gaseous Ta(NtBu)Cl3⁺, doublet, cation of: (tert-butylimido)trichlorotantalum by ωB97X-D3(BJ) => charge on the Ta atom from Hirshfeld population analysis (HPA) 0.75 e, q_Hirshfeld(NtBu) 0.28 e, lowest Cl Hirshfeld atomic charge -0.01 e, highest net charge on an individual chlorine atom from Hirshfeld population analysis 0.01 e, Hirshfeld atomic spin population of tantalum 0.11, tert-butylimido Hirshfeld spin population 0.81
gaseous TaO(OMe)3, name: trimethoxooxotantalum by ωB97X-D3(BJ) => charge on the Ta atom from Hirshfeld population analysis (HPA) 0.88 e, partial charge (Hirshfeld) of the lone O on central Ta -0.44 e, stockholder (Hirshfeld) charge per MeO ligand -0.15 e
gaseous TaO(OH)3⁻, doublet, anion of: trihydroxooxotantalum by ωB97X-D3(BJ) (remark: the ion is at best metastable) => charge on the Ta atom from Hirshfeld population analysis (HPA) 0.45 e, partial charge (Hirshfeld) of the lone O on central Ta -0.55 e, net charge of each hydroxo group from Hirshfeld population analysis -0.29 e, Hirshfeld atomic spin population of tantalum 0.81, Hirshfeld atomic spin population of the lone oxygen atom on the central tantalum 0.03, Hirshfeld spin population on each OH ligand 0.06
gaseous TaO, name: tantalum monoxide by ωB97X-D3(BJ) => charge on the Ta atom from Hirshfeld population analysis (HPA) 0.37 e, charge on the O atom from Hirshfeld population analysis (HPA) -0.37 e, Hirshfeld atomic spin population of tantalum 1.02, Hirshfeld atomic spin population of oxygen -0.03